Computed values

According to r²SCAN + Boltzmann transport, C40 TaSi2 in P6222 (remark: this method missed its lab check) has an electrical resistivity due to phonon scattering at 295 K, current along a of 37.4 μΩ-cm, a phonon-limited electrical resistivity along c at 295 K of 20.5 μΩ-cm and a phonon-limited electrical resistivity at 295 K, averaged over directions of 29.4 μΩ-cm.

According to binary-encounter-Bethe (BEB) theory on Hartree-Fock orbitals with an ωB97M-V threshold, gaseous c-C5F8 (name: octafluorocyclopentene) (remark: not checked against measurements) has an electron-impact total ionization cross section (TICS) at 12 eV of 0.0388 Å², an electron-impact total ionization cross section (TICS) at 15 eV of 0.269 Å², an electron-impact total ionization cross section (TICS) at 20 eV of 1.02 Å², an electron-impact total ionization cross section (TICS) at 30 eV of 4.65 Å², an electron-impact total ionization cross section (TICS) at 50 eV of 9.68 Å² and an electron-impact total ionization cross section (TICS) at 70 eV of 12.1 Å².

According to HSE06-D3(BJ)//r²SCAN+rVV10 with a CCSD(T) cluster correction, the reaction H2(g) + Cl* → H* + HCl(g) (exchange with a surface group; the two bonds swap partners) at a surface Si atom on Cl/Si(111) (lateral cell area of 1.15 nm²) (remark: not checked against measurements) has a reactant adsorption energy (negative if bound) of -0.04 eV, an energy change on going from the separated reactants to the separated products of 0.70 eV, a reaction energy excluding product desorption (separated reactants to adsorbed products) of 0.53 eV and a ΔE$_{des}$ of the gaseous product of 0.18 eV.

According to r²SCAN+rVV10, the reaction SiH4(g) → SiH3* + H* (dissociative adsorption) at the two atoms of one dimer (bare Si and bare Si) on clean 2×1-reconstructed Si(001) surface with one Ge atom at the nearest like surface site to which the reaction site is not bonded (lateral cell area of 2.36 nm²) (remark: this method missed its lab check on barriers) has an E$_{a}$ from the adsorbed state of 0.26 eV, a transition-state energy relative to the separated reactants of -0.16 eV, a reverse activation barrier E$_{a}$(rev) of 2.08 eV and an overall energy barrier (largest rise from any state to a later one) of 0.26 eV.

At the r²SCAN level, Si dangling-bond defect of the N_2O≡Si type near the interface of Si$_{2}$N$_{2}$O on Si(001) (3.4 Å into the amorphous Si2N2O from interface 2, total charge 0, reaction: Si-F + H2O → Si-OH + HF) (remark: one path at one site in one model; the end differs between HSE06 and r2SCAN; not checked against measurements) shows a backward barrier of 0.08 eV and an E$_{FS}$ − E$_{IS}$ of 1.42 eV.

At the r²SCAN+rVV10 level, a surface O atom (bonded to H and 2 Al, and to Ta of the adsorbate; donating 2 H bonds to O; level with the adsorbate-free surface's top heavy atom; O-Al 1.92 to 2.00 Å, O-adsorbate Ta 2.21 Å) beside the adsorbed product of the step O-H* + TaCl5 → O-TaCl4* + HCl on hydroxylated α-Al2O3(0001), with 15.3 bridging OH per nm² (coverage 0.73 per nm²) (remark: the product may have lower forms) shows a r(O-H) of 0.99 Å and a closest H···O contact among donated hydrogen bonds of 2.02 Å.

At the GGA-PBEsol level, Ga on Si's site in NiSi in Pnma (remark: not checked against measurements) shows a defect formation energy relative to the lowest-energy Ga site at the Ni-rich limit where a native defect becomes spontaneous of 0.00 eV, a defect formation energy relative to the lowest-energy Ga site at the Si-rich limit where a native defect becomes spontaneous of 0.34 eV and a formation energy relative to the most stable Ga site, at the midpoint of the chemical potential range of 0.00 eV.

At the r²SCAN-D4//ωB97X-D3(BJ) level, the gas-phase ion-pair formation e⁻ + GeH2(OMe) → GeH(OMe)⁺ + H⁻ + e⁻ (remark: not checked against measurements) shows a 0 K thermochemical threshold energy of 9.81 eV.

According to ωB97M(2) with measured sublimation enthalpies and rev-vdW-DF2's formation energy of the solid, the reaction Co(tmeda)Cl2(g) + 6 SiHCl3(g) → CoSi(s) + tmeda(g) + 5 SiCl4(g) + 3 H2(g) (tmeda: tetramethylethylenediamine) (remark: the same calculation in ωB97M-V missed its lab check) has a reaction enthalpy ΔH at T = 298 K of -1.19 eV.

According to r²SCAN+rVV10, HCOOH adsorbed on clean TiN (100) facet (slab cell with a surface area of 1.16 nm²) (remark: not checked against measurements) has a molecular adsorption energy (negative if bound) of -1.17 eV.

At the PBE0-D3(BJ)//ωB97X-D3(BJ) level, gaseous SnF4(AsH3) (name: (arsine)tetrafluorotin) (remark: not checked against measurements) shows a vertical ionization energy of 11.57 eV, an ionization energy (adiabatic, cation in loosely held pieces) of 9.76 eV, an EA_v of 0.94 eV, an AEA to a weakly bound anionic complex of fragments of 2.18 eV and an anion vertical detachment energy (anion consists of loosely bound fragments) of 4.11 eV.

At the ωB97X-D3(BJ) level, gaseous GeH3(NMe2) (name: (dimethylamino)germane) shows a zero-point energy of 2.887 eV.

At the DD-PBE0 on r²SCAN geometries level, an extra Na atom in ordinary-density amorphous SiO$_{2}$ built by bond switching (charge state q = 0, lowest-energy site per supercell, averaged over supercells) (remark: not checked against measurements; the glass is a bond-switching model; charge or spin leaves the guest in some cells) shows a formation energy with μ_Na set to the energy of an isolated Na atom of 0.37 eV.

At the harmonic transition-state theory on RPBE//rev-vdW-DF2 level, the reaction Ir(MeCp)(chd)* → Ir(cyclo[CH2CHCHCHCHCH])(MeCp)* + H* on Ir(111) precovered with 1.2 (MeCp) per nm² (1.61 nm² cell, chd: 1,3-cyclohexadiene) (remark: any barrier to entering the layer is left out; may be too fast, as any rise to the separated fragments isn't counted) shows a log10 of the reactive uptake coefficient at 300 °C, excluding site blocking by the layer of -16.8.

According to rev-vdW-DF2, the reaction H2* + O* → OH* + H* on Mo/N-terminated β-Mo2N(001) has a H–H distance at the transition state (breaking bond) of 0.94 Å, a H-O bond length in the transition state (forming bond) of 1.40 Å, a magnitude of the TS imaginary frequency with the slab atoms held fixed of 898 cm^-1, a net charge on the adsorbate at the saddle point (Bader partitioning) of -1.03 e and an E$_{ZPE}$(TS) − E$_{ZPE}$(IS) of -0.04 eV.

According to one-shot HSE06 on r²SCAN+rVV10 orbitals and geometries, a free-standing (010) film of 6 cation layers cut from antipolar orthorhombic (Pbca) ZrO2 (indexed on a 10.1 × 5.3 × 5.1 Å cell, in-plane lattice relaxed, with areas as cut, bare) (remark: not checked against measurements) has an E$_{surf}$ (mean of both faces) of 1.51 J m-2, an energy with respect to the bulk monoclinic (P21/c) phase of 456.6 meV per cation and an energy of the uncleaved crystal above the bulk monoclinic phase (space group P21/c) of 54.5 meV per cation.

At the LAK on r²SCAN geometries level, an O atom (neighbours Zn at 1.99 Å (which has 4 O), Zn at 2.00 Å (4 O), In at 2.06 Å (5 O), In at 2.12 Å (5 O); 2.47 Å from the defect) at an O vacancy holding two H (charge +1; as two H on metals; the missing O was bonded to 3 In and 1 Zn; nearest metals In at 2.2 Å, In at 2.2 Å, In at 2.5 Å, Zn at 2.6 Å and In at 3.3 Å) in non-crystalline In-Zn oxide of metal composition In:Zn = 2:1 (remark: a learned potential made the glass; the structure isn't a minimum in HSE06; this form is never the stable one in HSE06) shows a local s spin magnetization inside the PAW sphere of 0.004 electrons and a p spin population ρ$_{p}$ inside the atom's PAW sphere of 0.102 electrons.

According to r²SCAN, P on Ca's site in CaF2 in Fm-3m (remark: this charge state isn't settled) has a nearest-neighbour P–F distance, charge state +3 of 1.59 Å, a P dopant offset from the lattice site at q = +3 of 0.59 Å, a nearest-neighbour P–F distance, charge state +1 of 1.79 Å, a P dopant offset from the lattice site at q = +1 of 0.48 Å, a nearest-neighbour P–F distance, charge state 0 of 1.72 Å and a P dopant offset from the lattice site at q = 0 of 0.33 Å.

At the ωB97M-V//PBE0-D3(BJ) level, the gas-phase reaction Zn(C2H5)(dmap) → ZnH(C2H5) + CH3N(CH3)CH2C(CH3)O (dmap: 1-dimethylamino-2-propoxide) (remark: not checked against measurements) shows a 298 K enthalpy of reaction of 145.1 kJ/mol.

According to HSE06 ΔSCF on r²SCAN+rVV10 geometries, a C atom (in a molecule with no bond to the surface; bonded to H, O and 2 C) of intact adsorbed iPrOH on α-cristobalite SiO2(101) with 2.4 OSiMe3 and 2.4 OH per nm² (coverage 0.61 per nm²) (remark: not checked against measurements; one of several forms of this termination) has a core-level C 1s binding-energy shift (relative to C bonded to H, O and 2 C in gaseous iPrOH) of -0.92 eV.

According to harmonic transition-state theory on optB88-vdW//rev-vdW-DF2, WI$_{2}$* → WI* + I* on the Si-terminated tetragonal WSi$_{2}$(112) surface (remark: the same calculation in rev-vdW-DF2 missed its lab check on barriers) has a log₁₀ of the forward rate constant k$_{f}$ (s⁻¹) at 200 °C of 10.0, a log₁₀ of the forward rate constant k$_{f}$ (s⁻¹) at 300 °C of 10.4, a log₁₀ of the forward rate constant k$_{f}$ (s⁻¹) at 400 °C of 10.7 and a log10(k$_{rev}$/s⁻¹) at 300 °C, per site at unit coverages of 9.3.

According to GGA-PBEsol, the band of the rock of NH2 bonded to Si (3 modes per cell) at the reacting site after the step N-H* + Hf(MeCp)2Me(OMe) → N-Hf(MeCp)2(OMe)* + CH4 on β-Si$_{3}$N$_{4}$(0001) with 6.0 NH$_{2}$/nm² and 6.0 NH/nm² (A$_{cell}$ = 1.5 nm²) (remark: such values missed their lab check in r2SCAN+rVV10; the product may have lower forms) has a harmonic band position averaged over modes with intensities as weights of 874 cm^-1.

According to rev-vdW-DF2, the reaction Co(Cp)* → Co* + (Cp)* on Co/Si-terminated CoSi2(110) has a Co-C bond length in the transition state (breaking bond) of 2.67 Å, a magnitude of the TS imaginary frequency with the slab atoms held fixed of 40 cm^-1, a net charge on the adsorbate at the saddle point (Bader partitioning) of -0.50 e and an E$_{ZPE}$(TS) − E$_{ZPE}$(IS) of -0.04 eV.

According to RPBE//rev-vdW-DF2, the reaction C2H5* + O* → C2H4* + OH* on Rh(111) (remark: not checked against measurements) has a reaction energy E$_{rxn}$, non-interacting separate adsorbates of 0.09 eV.